Simulation summary

compound & symmetry & case & method & surface energy per unit area [J/m^2] \\
\hline
MgCuSn & F-43m & (110) surface, 6.5 Å film & PET-MAD-S 1.6 (machine-learned potential) & 1.1 \\